Computed values

HSEsol predicts that ordered Mo<sub>0.25</sub>W<sub>0.75</sub>Se<sub>3</sub> in No. 75 (remark: doubtful: it includes the strain energy of another functional's geometry) has a mixing enthalpy with respect to P4/ncc WSe<sub>3</sub> and P4/ncc MoSe<sub>3</sub> of -0.549 meV per atom.